PBEsol run on GaBP₂ [No. 115], +1% uniaxial strain along [001] finished: lowest optical-branch frequency at the BZ center (negative for an imaginary mode) = 162.2 cm^-1, isotropic average of the lattice thermal conductivity tensor at room temperature = 77.03 W/(m K), basal-plane (⊥ c) lattice thermal conductivity at room temperature = 84.69 W/(m K), c-axis phonon thermal conductivity κph at room temperature = 61.70 W/(m K), mean phonon thermal conductivity κph at room temperature, excluding phonon-isotope scattering = 84.16 W/(m K)
PBEsol run on niobium tungsten titanium silicide (NbWTi₂Si₄) [No. 25] finished: lowest optical-branch frequency at the BZ center (negative for an imaginary mode) = 74.12 cm^-1